Computed values

Compound; Space group; System; Functional; Energy relative to the unstrained structure [meV per atom]; Mean biaxial stress (tension positive) [GPa]
YAlO3 (yttrium orthoaluminate); #62; under biaxial strain of -2.4% in the (001) plane, other dimensions fixed; r²SCAN; 18.34; -12.65